According to HSE, S on O's site in InGaZnO4 in P2/m (with its cations ordered, in its lowest form at each charge) (remark: not checked against measurements) has a defect relaxation volume for q = 0 of 14.4 Å³, a slope of the defect formation energy versus biaxial strain in the (001) plane (tensile positive) for charge state 0 of -13 meV/% and a dE_f/dε (uniaxial stress ∥ [100], tensile ε > 0, q = 0) of -7 meV/%.
According to r²SCAN, Ge on Si's site next to a vacancy of Si in 4H-SiC in P63mc (in the lowest form on its migration path) (remark: a rival form or path lies close; the pair may not be bound; not checked against measurements) has a defect relaxation volume for q = 0 of -5.9 Å³.
According to GGA-PBEsol, a Pt interstitial defect (Ptᵢ) in gallium nitride (most stable configuration on the diffusion path) (remark: not checked against measurements) has a defect relaxation volume for q = 0 of 22.4 Å³.
At the HSE level, a Hf interstitial defect (Hfᵢ) in silicon (most favourable atomic arrangement for each defect charge) (remark: the spin is unsure) shows a relaxation volume of the defect with charge +1, electron chemical potential at the VBM of 14.0 Å³, a V_rel (q = +1, EF = CBM) of 11.1 Å³, a linear strain dependence of the formation energy under in-plane biaxial tension on (001), defect charge +1, Fermi level pinned at the valence band edge of -108 meV/% and a strain derivative of the defect formation energy under uniaxial tension along [110], charge state +1, Fermi level at the VBM of -50 meV/%.
At the r²SCAN level, W on Ga's site in zinc-blende GaP in F-43m (in its lowest form at each charge) (remark: not checked against measurements) shows a relaxation volume of the defect with charge -1, electron chemical potential at the VBM of 1.2 Å³, a V_rel (q = -1, EF = CBM) of 4.3 Å³, a linear strain dependence of the formation energy under in-plane biaxial tension on (001), defect charge -1, Fermi level pinned at the valence band edge of -8 meV/% and a strain derivative of the defect formation energy under uniaxial tension along [110], charge state -1, Fermi level at the VBM of -4 meV/%.
At the RPBE level, substitutional Zr (Zr_Fe) in bcc iron in Im-3m, #229 (remark: this method missed its lab check) shows a relaxation volume ΔV_rel of 11.3 Å³, a strain derivative of the formation energy under tensile biaxial strain in the (110) plane of -139 meV/% and a strain derivative of the defect formation energy under uniaxial tension along [100] of -37 meV/%.
According to DD-r2SCAN, a Ti atom occupying a Hf lattice site (Ti_Hf) in ferroelectric orthorhombic hafnia (most favourable atomic arrangement for each defect charge) (remark: not checked against measurements) has a relaxation volume of the defect with charge -2, electron chemical potential at the VBM of 4.5 Å³ and a V_rel (q = -2, EF = CBM) of 0.9 Å³.
At the r²SCAN level, interstitial Ta in diamond-cubic Ge in Fd-3m (in the lowest form on its migration path) (remark: this method missed its lab check) shows a relaxation volume of the defect with charge +1, electron chemical potential at the VBM of 16.2 Å³ and a V_rel (q = +1, EF = CBM) of 23.6 Å³.
At the HSE level, a Mn atom occupying a Si lattice site (Mn_Si) in zinc-blende SiGe (ordered phase of the alloy, minimum-energy defect configuration at each q) (remark: not checked against measurements) shows a relaxation volume of the defect with charge -2, electron chemical potential at the VBM of 8.8 Å³, a V_rel (q = -2, EF = CBM) of 14.5 Å³, a linear strain dependence of the formation energy under in-plane biaxial tension on (001), defect charge -2, Fermi level pinned at the valence band edge of -61 meV/% and a strain derivative of the defect formation energy under uniaxial tension along [110], charge state -2, Fermi level at the VBM of -29 meV/%.
At the r²SCAN level, a B atom occupying a Si lattice site next to a F atom occupying an O lattice site (B_Si–F_O) in low quartz (silica) (most favourable atomic arrangement for each defect charge) (remark: not checked against measurements) shows a defect relaxation volume for q = 0 of -6.1 Å³, a slope of the defect formation energy versus biaxial strain in the (001) plane (tensile positive) for charge state 0 of 31 meV/%, a minimum ∂E_form/∂ε over orientations, uniaxial tension along [100] with lateral relaxation, charge state 0 of 0 meV/% and a dE_f/dε for uniaxial stress ∥ [100] (ε > 0 in tension, q = 0, max. over orientations) of 38 meV/%.
According to RPBE, a Sn atom occupying a Si lattice site (Sn_Si) in C54 titanium disilicide in Fddd, #70 (remark: not checked against measurements) has a relaxation volume ΔV_rel of 11.2 Å³, a strain derivative of the formation energy under tensile biaxial strain in the (001) plane of -154 meV/% and a strain derivative of the defect formation energy under uniaxial tension along [100] of -73 meV/%.
According to r²SCAN, Ag on Al's site in alpha-Al2O3 in R-3c (in its lowest form at each charge) (remark: not checked against measurements) has a relaxation volume of the defect with charge -1, electron chemical potential at the VBM of 11.9 Å³ and a V_rel (q = -1, EF = CBM) of 3.9 Å³.
At the DD-r2SCAN level, Cl on O's site next to N on O's site in monoclinic ZrO2 in P21/c (in its lowest form at each charge) (remark: not checked against measurements) shows a relaxation volume of the defect with charge -1, electron chemical potential at the VBM of 6.5 Å³ and a V_rel (q = -1, EF = CBM) of 6.2 Å³.
At the r²SCAN level, interstitial Ti in BN in F-43m (in the lowest form on its migration path) (remark: a rival form or path lies close; not checked against measurements) shows a relaxation volume of the defect with charge +2, electron chemical potential at the VBM of 19.6 Å³ and a V_rel (q = +2, EF = CBM) of 20.7 Å³.
According to r²SCAN, a C atom occupying a N lattice site next to a H interstitial defect (C_N–Hᵢ) in aluminum nitride (most favourable atomic arrangement for each defect charge) (remark: not checked against measurements) has a relaxation volume of the defect with charge +1, electron chemical potential at the VBM of 5.6 Å³, a V_rel (q = +1, EF = CBM) of 12.3 Å³, a linear strain dependence of the formation energy under in-plane biaxial tension on (001), defect charge +1, Fermi level pinned at the valence band edge of -59 meV/%, a strain derivative of the defect formation energy for uniaxial stress along [100] (tensile strain positive), charge state +1, EF at the VBM, minimum over defect orientations of -55 meV/% and a formation energy change per unit tensile strain under [100] uniaxial stress, highest value over orientations, q = +1, EF at the valence band maximum of -4 meV/%.
At the DD-r2SCAN level, a Mn atom occupying a La lattice site (Mn_La) in A-lanthana (most favourable atomic arrangement for each defect charge) (remark: not checked against measurements) shows a defect relaxation volume for q = 0 of -5.4 Å³.
At the GGA-PBEsol level, a Ge interstitial defect (Geᵢ) in diamond (carbon) (most stable configuration on the diffusion path) (remark: the same calculation in r2SCAN missed its lab check) shows a defect relaxation volume for q = 0 of 21.0 Å³.
According to r²SCAN, the Cl–vacancy complex in iridium in Fm-3m, #225 (Cl at a site neighboring 9 Ir) (remark: rough, from a coarse k-mesh) has a relaxation volume ΔV_rel of 4.4 Å³.
At the r²SCAN level, a Pd-vacancy complex (Pd_Rh–Vac_Rh) in rhodium metal (most stable configuration on the diffusion path) (remark: a rival form or path lies close; the same calculation in PBEsol missed its lab check) shows a relaxation volume ΔV_rel of -3.8 Å³.
According to RPBE, Y on Al's site in theta-CuAl2 in I4/mcm (remark: not checked against measurements) has a relaxation volume ΔV_rel of 14.8 Å³, a strain derivative of the formation energy under tensile biaxial strain in the (001) plane of -14 meV/% and a strain derivative of the defect formation energy under uniaxial tension along [100] of -4 meV/%.
According to r²SCAN, an Ar interstitial defect (Arᵢ) in copper in Fm-3m, #225 (most stable site, Ar takes a site of Cu and pushes that atom out, Ar next to 13 Cu, host Cu displaced off the lattice sites) (remark: rough, from a coarse k-mesh) has a relaxation volume ΔV_rel of 37.2 Å³.
According to r²SCAN, interstitial Mg in beta-Ga2O3 in C2/m (in the lowest form on its migration path) (remark: a rival form or path lies close; not checked against measurements) has a relaxation volume of the defect with charge +2, electron chemical potential at the VBM of 15.8 Å³ and a V_rel (q = +2, EF = CBM) of 30.2 Å³.
According to GGA-PBEsol, Ge on Si's site in NiSi2 in Fm-3m (remark: not checked against measurements) has a relaxation volume ΔV_rel of 3.3 Å³, a strain derivative of the formation energy under tensile biaxial strain in the (001) plane of -19 meV/% and a strain derivative of the defect formation energy under uniaxial tension along [100] of -6 meV/%.
According to r²SCAN, diffusion of interstitial F in silver in Fm-3m, #225 (highest-energy TS for 3D migration, F neighbors: 4 Ag) (remark: rough, from a coarse k-mesh) has a relaxation volume ΔV_rel of 17.0 Å³.
At the r²SCAN level, a B atom occupying a Si lattice site next to a H interstitial defect (B_Si–Hᵢ) in hafnium silicate in I4₁/amd, #141 (most favourable atomic arrangement for each defect charge) (remark: not checked against measurements) shows a defect relaxation volume for q = 0 of -2.5 Å³, a slope of the defect formation energy versus biaxial strain in the (001) plane (tensile positive) for charge state 0 of 7 meV/%, a minimum ∂E_form/∂ε over orientations, uniaxial tension along [100] with lateral relaxation, charge state 0 of -36 meV/% and a dE_f/dε for uniaxial stress ∥ [100] (ε > 0 in tension, q = 0, max. over orientations) of 43 meV/%.
At the r²SCAN level, the Si self-interstitial (Siᵢ) in pentatungsten trisilicide in I4/mcm, #140 (lowest-energy non-dumbbell interstitial found, in an open site) shows a relaxation volume V_rel calculated with a supercell of 128 lattice sites of 17.2 Å³ and a Bader charge on the interstitial Si atom of 0.09 e.
According to RPBE, substitutional Li (Li_Co) in hcp cobalt (remark: this method missed its lab check) has a relaxation volume ΔV_rel of 0.5 Å³, a strain derivative of the formation energy under tensile biaxial strain in the (001) plane of 0 meV/% and a strain derivative of the defect formation energy under uniaxial tension along [100] of 0 meV/%.
At the HSE level, a P atom occupying an O lattice site (P_O) in magnesium oxide (most favourable atomic arrangement for each defect charge) (remark: not checked against measurements) shows a relaxation volume of the defect with charge -1, electron chemical potential at the VBM of 24.8 Å³, a V_rel (q = -1, EF = CBM) of 14.5 Å³, a linear strain dependence of the formation energy under in-plane biaxial tension on (001), defect charge -1, Fermi level pinned at the valence band edge of -352 meV/% and a strain derivative of the defect formation energy under uniaxial tension along [110], charge state -1, Fermi level at the VBM of -168 meV/%.
According to r²SCAN, a H interstitial defect (Hᵢ) in zinc telluride (most favourable atomic arrangement for each defect charge) (remark: not checked against measurements) has a relaxation volume of the defect with charge +1, electron chemical potential at the VBM of 18.1 Å³, a V_rel (q = +1, EF = CBM) of 34.3 Å³, a linear strain dependence of the formation energy under in-plane biaxial tension on (001), defect charge +1, Fermi level pinned at the valence band edge of -51 meV/%, a strain derivative of the defect formation energy for uniaxial stress along [110] (tensile strain positive), charge state +1, EF at the VBM, minimum over defect orientations of -31 meV/% and a formation energy change per unit tensile strain under [110] uniaxial stress, highest value over orientations, q = +1, EF at the valence band maximum of -20 meV/%.
According to r²SCAN, Y on Ti's site in rock-salt TiN in Fm-3m (remark: not checked against measurements) has a relaxation volume ΔV_rel of 9.5 Å³, a strain derivative of the formation energy under tensile biaxial strain in the (001) plane of -274 meV/% and a strain derivative of the defect formation energy under uniaxial tension along [100] of -113 meV/%.
At the DD-r2SCAN level, a vacant As site next to a H interstitial defect (Vac_As–Hᵢ) in gallium arsenide (most favourable atomic arrangement for each defect charge) shows a relaxation volume of the defect with charge +2, electron chemical potential at the VBM of 12.1 Å³, a V_rel (q = +2, EF = CBM) of 48.4 Å³, a linear strain dependence of the formation energy under in-plane biaxial tension on (001), defect charge +2, Fermi level pinned at the valence band edge of -65 meV/%, a strain derivative of the defect formation energy for uniaxial stress along [110] (tensile strain positive), charge state +2, EF at the VBM, minimum over defect orientations of -37 meV/% and a formation energy change per unit tensile strain under [110] uniaxial stress, highest value over orientations, q = +2, EF at the valence band maximum of -27 meV/%.
At the r²SCAN level, diffusion of interstitial O in Ni₂Al₃ in P-3m1, #164 (O adjacent to 2 Al and 1 Ni at the highest saddle for diffusion parallel to the (001) plane) (remark: rough, from a coarse k-mesh) shows a relaxation volume ΔV_rel of 8.1 Å³.